We ran HSE06 on r²SCAN geometries on an H atom (neighbours Ga at 1.56 Å (which has 3 O); nearest O at 2.73 and 2.87 Å) at an O vacancy holding one H (charge 0; as H on metal; the missing O was bonded to 1 In and 2 Ga; nearest metals Ga at 1.8 Å, Ga at 2.3 Å, Ga at 3.1 Å, In at 3.4 Å and Ga at 3.5 Å) in amorphous In-Ga-Zn oxide (In:Ga:Zn = 1:2:1) (remark: not checked against measurements; a learned potential made the glass; this form is never the stable one in HSE06) and found that its isotropic hyperfine coupling a_iso(¹H) is 10.3 MHz, its principal ¹H hyperfine coupling constant of least magnitude is 7.6 MHz, its principal ¹H hyperfine coupling constant of intermediate magnitude is 7.9 MHz and its principal hyperfine parameter A_ii of ¹H (largest in magnitude) is 15.3 MHz. We ran LAK on r²SCAN geometries on an H atom (neighbours Ga at 1.61 Å (which has 3 O), In at 2.08 Å (5 O); nearest O at 2.65 and 2.67 Å) at an O vacancy with one H 3.3 Å away (charge 0; as H on metal; the missing O was bonded to 2 In, 1 Ga and 1 Zn; the metals nearest to the vacant site are In at 1.9 Å, In at 2.0 Å, In at 2.6 Å, In at 2.8 Å and Ga at 3.4 Å) in a-InGaZnO (In:Ga:Zn = 2:3:1) (remark: not checked against measurements; a learned potential made the glass; this form is never the stable one in HSE06) and found that its isotropic hyperfine coupling a_iso(¹H) is 9.5 MHz, its principal ¹H hyperfine coupling constant of least magnitude is 8.2 MHz, its principal ¹H hyperfine coupling constant of intermediate magnitude is 8.7 MHz and its principal hyperfine parameter A_ii of ¹H (largest in magnitude) is 11.8 MHz.